Calculated properties

Compound & Symmetry & System & Method & Remark & Result \\
\hline
Zr6VGa2 & P-62m & (10-10) surface, 19.6 Å film & vdW-DF3-opt2 & - & mean density of states in a window of roughly ±0.2 eV centred on EF 1.085 states/eV per atom \\
Sn3TaS2Se6 & P3m1 & neutral tantalum vacancy, 48-atom cell & r2SCAN+D3(BJ) & - & average outward breathing displacement of the defect's nearest neighbours 0.053 Å; maximum displacement of a host atom from its unrelaxed position 0.208 Å \\
Co3CsO6 & C2/m & - & PBEsol & - & net magnetization 0.20 μB per atom \\
Al3CoHf2 & P63/mmc & neutral aluminum-on-hafnium antisite, 36-atom cell, from the pure elements & HSE06 & doubtful: it includes the strain energy of another functional's geometry & formation energy E_f 1.03 eV \\
TlInF3 & C2/m & (010) surface, 6.5 Å film & LDA & - & ionization energy 5.42 eV \\
Nb6Mo & C2/m & (100) surface, 5.1 Å film & r2SCAN & - & surface energy σ 2.53 J/m^2 \\
Ni5Pd2Pt2(100) slab & C2/m & 20.8 Å film & HSE06 & doubtful: the cells may be in different spin or electronic states, so their differences needn't come from the stated change & net magnetization 0.70 μB per atom \\
ordered Hf0.25Ti0.75NiSi & P-43m & neutral nickel-on-titanium antisite, 24-atom cell & vdW-DF-C09 & doubtful: the moment doesn't fit the electron count, so bands are partly filled on this k-mesh & calculated energy gap between occupied and unoccupied states 0.000 eV \\